At the PBEsol ΔSCF on r2SCAN+rVV10 geometries level, an F atom (bonded to C; one of 6 alike) of intact adsorbed hexafluoroacetylacetone (enol) on OH-terminated amorphous InGaZnO4 (6.9 OH nm⁻²) (adsorbed at a surface density of 0.86 × 10¹⁴ per cm²) (remark: not checked against measurements; one small patch, and a learned potential made the glass; the surface is metastable, as it has a lower form; at best metastable, as a reacted form is lower; a bond of the surface opens) shows a F 1s binding energy shift with respect to F bonded to C in Hhfac vapor, average of 6 like atoms of -1.40 eV.